DFT results

With DFT (PBEsol), we obtain for a single W adatom on the Ru_0.75Si_0.25 top layer of Ru(0001) (remark: the added element's arrangement is assumed) a shortest adatom–Ru bond length at the global-minimum site of 2.32 Å, a height h at the preferred adsorption site, above the top atom of the clean surface of 1.71 Å, a Bader charge at the lowest-energy site of 0.47 e and a magnitude of the Hirshfeld atomic spin population N↑ − N↓ of the adatom at the minimum-energy site of 0.00 μB.

With DFT (PBEsol), we obtain for the Mo adatom on pseudomorphic 2 ML Ru/Cu(111) (remark: the adatom is partly embedded, or the surface buckles under it; probably depends on the cell's size; the added element's arrangement is assumed) a shortest adatom–Ru bond length at the global-minimum site of 2.44 Å, a height h at the preferred adsorption site, above the top atom of the clean surface of 1.83 Å, a Bader charge at the lowest-energy site of 0.53 e and a magnitude of the Hirshfeld atomic spin population N↑ − N↓ of the adatom at the minimum-energy site of 0.00 μB.